Within r²SCAN linear response, RbFePtF₆ in F-43m, #216 is found to have a magnon bandwidth by linear response of 252 meV, a Curie-Weiss temperature by linear response of -431 K, a spin-wave stiffness by linear response of 890 meV Å² and a mean-field Curie temperature by linear response of 764 K. Y₂FeGa₆ in Fm-3m, #225 (transition: Curie) was studied in r²SCAN linear response, where its magnon bandwidth by linear response equals 128 meV. Within r²SCAN linear response, CsFeO2 in Ima2 is found to have a magnon bandwidth by linear response of 188 meV, a Curie-Weiss temperature by linear response of -1553 K and a magnon speed by linear response of 61.4 km/s. KFe₄AsTe₃ in Amm2, #38 was studied in r²SCAN linear response, where its magnon bandwidth by linear response equals 383 meV, its Curie-Weiss temperature by linear response equals -284 K and its magnon speed by linear response equals 59.7 km/s. Within r²SCAN linear response, Sr₂CrOsO₆ in Pmma, #51 is found to have a magnon bandwidth by linear response of 159 meV, a Curie-Weiss temperature by linear response of -765 K and a magnon speed by linear response of 50.8 km/s. quadruple perovskite LaCu₃Fe₄O₁₂ was studied in r²SCAN linear response, where its magnon bandwidth by linear response equals 92 meV, its Curie-Weiss temperature by linear response equals -806 K and its magnon speed by linear response equals 29.2 km/s. CsTiCl4 in P4/mmm was studied in r²SCAN linear response, where its magnon bandwidth by linear response equals 71 meV, its Curie-Weiss temperature by linear response equals -134 K and its magnon speed by linear response equals 37.2 km/s. BaLaAgCuO₄ in P4mm, #99 was studied in r²SCAN linear response, where its magnon bandwidth by linear response equals 495 meV, its Curie-Weiss temperature by linear response equals -291 K and its magnon speed by linear response equals 159.6 km/s. K₂NiPdF₆ in P4/mmm, #123 was studied in r²SCAN linear response, where its magnon bandwidth by linear response equals 358 meV, its Curie-Weiss temperature by linear response equals -658 K, its magnon speed by linear response equals 73.0 km/s and its mean-field Néel temperature by linear response equals 898 K. Within r²SCAN linear response, RbFePdF₆ in P4/nmm, #129 is found to have a magnon bandwidth by linear response of 228 meV, a Curie-Weiss temperature by linear response of -441 K, a spin-wave stiffness by linear response of 779 meV Å² and a mean-field Curie temperature by linear response of 745 K. Within r²SCAN linear response, MnCuP in P4/nmm is found to have a magnon bandwidth by linear response of 208 meV and a Curie-Weiss temperature by linear response of -1108 K. ZrTi₂Cl₆ in C2/m, #12 was studied in r²SCAN linear response, where its magnon bandwidth by linear response equals 227 meV. NiAs-type manganese selenide in P6₃/mmc, #194 was studied in r²SCAN linear response, where its magnon bandwidth by linear response equals 71 meV, its Curie-Weiss temperature by linear response equals -766 K and its magnon speed by linear response equals 32.6 km/s. Experiment gives MnSe (α, Fm-3m) a Curie-Weiss temperature of -361 K (magnetic susceptibility). Li₂Mg₂Mn₃As₄ in I-42m, #121 (transition: Néel) was studied in r²SCAN linear response, where its magnon bandwidth by linear response equals 164 meV. Within r²SCAN linear response, BaNi₂F₆ in P4/mmm, #123 is found to have a magnon bandwidth by linear response of 97 meV, a Curie-Weiss temperature by linear response of -360 K and a magnon speed by linear response of 34.1 km/s. Within r²SCAN linear response, K₂CoPdF₆ in P-1, #2 is found to have a magnon bandwidth by linear response of 7 meV, a Curie-Weiss temperature by linear response of 23 K, a magnon speed by linear response of 1.1 km/s and a mean-field Néel temperature by linear response of 28 K. YAcNi₂O₅ in P4/mmm, #123 was studied in r²SCAN linear response, where its magnon bandwidth by linear response equals 223 meV, its Curie-Weiss temperature by linear response equals -746 K and its magnon speed by linear response equals 83.2 km/s. KNaCoN in Pmmm, #47 was studied in r²SCAN linear response, where its magnon bandwidth by linear response equals 637 meV, its Curie-Weiss temperature by linear response equals -1221 K, its magnon speed by linear response equals 336.7 km/s and its mean-field Néel temperature by linear response equals 1455 K. Within r²SCAN linear response, Ba₃TiTc₂O₉ in Amm2, #38 is found to have a magnon bandwidth by linear response of 242 meV, a Curie-Weiss temperature by linear response of -988 K and a magnon speed by linear response of 90.5 km/s. Within r²SCAN linear response, CuMg₂O₂Cl₂ in I4/mmm, #139 is found to have a magnon bandwidth by linear response of 597 meV, a Curie-Weiss temperature by linear response of -278 K, a magnon speed by linear response of 192.2 km/s and a mean-field Néel temperature by linear response of 534 K. Within r²SCAN linear response, CoFeF6 in P2/m is found to have a magnon bandwidth by linear response of 113 meV, a Curie-Weiss temperature by linear response of -671 K, a magnon speed by linear response of 33.2 km/s and a mean-field Néel temperature by linear response of 781 K. MgVCl₄ in P2/m, #10 was studied in r²SCAN linear response, where its magnon bandwidth by linear response equals 97 meV, its Curie-Weiss temperature by linear response equals -404 K and its magnon speed by linear response equals 37.5 km/s. CuPdCr₄S₈ in F-43m, #216 was studied in r²SCAN linear response, where its magnon bandwidth by linear response equals 148 meV, its Curie-Weiss temperature by linear response equals 520 K and its mean-field Curie temperature by linear response equals 520 K. YbCrAs in P4/nmm, #129 was studied in r²SCAN linear response, where its magnon bandwidth by linear response equals 223 meV, its Curie-Weiss temperature by linear response equals -2208 K and its magnon speed by linear response equals 72.0 km/s.